Computed values

At the PBEsol level, Zr4C2SbTe in No. 187 shows a formation energy of -0.95 eV/atom.

At the PBEsol level, FeRuGa6 in Pmn21 shows a shear modulus (Hill average) of 69.85 GPa, a Young's modulus (Hill average) of 175.3 GPa, a highest zone-centre vibration of the computed cell of 336.3 cm⁻¹, an energy of mixing from FeGa3 and RuGa3 in the P42/mnm structure of 5.251 meV/atom, a Poisson's ratio (Hill average) of 0.255 and a longitudinal speed of sound in a polycrystal of 5.397 km/s.

According to r2SCAN+rVV10, PtSr2O4 in No. 74 has a formation energy of -2.00 eV/atom.

According to PBEsol+DMFT, ordered MnCd0.5Hg0.5S1.5Se0.5 in No. 6 (on the lattice of Zn2CdHgS3Se) has a calculated band gap of 1.43 eV.

Experimentally, unstrained InN (P63mc) has a band gap of 0.7 eV (approximate). At the r2SCAN+rVV10 level, rock-salt InN in Fm-3m (+0.5% uniaxial strain along [111]) shows a calculated smallest direct gap of 1.260 eV.

At the r²SCAN level, HgP2 in No. 33 (+0.75% uniaxial strain along [001]) shows a static dielectric constant of 15.5.

According to MACE-MPA-0 (machine-learned potential), GaCoPdTi in No. 216 (remark: doubtful: the cell is unstable against strain in DFT) has a shear modulus (Hill average) of 25.04 GPa, a Young's modulus (Hill average) of 71.71 GPa, an elastic constant C11 of 176.5 GPa, an elastic constant C12 of 175.7 GPa, an elastic constant C44 of 81.51 GPa and a Poisson's ratio (Hill average) of 0.432.

At the PBEsol level, ZnCuNiMg in No. 216 shows a bulk modulus of 116 GPa.